DFT results

Cu-doped Σ9 (221)[1-10] symmetric tilt grain boundary in bcc Mo, Mo substitutional site, 0.8 Å off the boundary plane, 1 solute/0.89 nm²
functional: DFT (r2SCAN)
remark: this method missed its lab check
segregation energy from a substitutional site in bulk Mo (negative if bound): -1.04 eV